Simulation summary

Within HSE06 hybrid DFT, Sn6Si3Ge (R3m) is found to have a mixing enthalpy with respect to R3m Sn₃Ge₂ and R3m Sn₃Si₂ of 5.447 meV/atom.

ordered Sn₀.₆Si₀.₂Ge₀.₂ (R3m) was studied in PBEsol+D3 (remark: doubtful: it includes the strain energy of another functional's geometry), where its mixing enthalpy with respect to R3m Sn₃Ge₂ and R3m Sn₃Si₂ equals 3.248 meV/atom.

Within HISS, ordered Sn₀.₆Si₀.₁Ge₀.₃ (R3m) is found to have a mixing enthalpy with respect to R3m Sn₃Ge₂ and R3m Sn₃Si₂ of -1.214 meV/atom.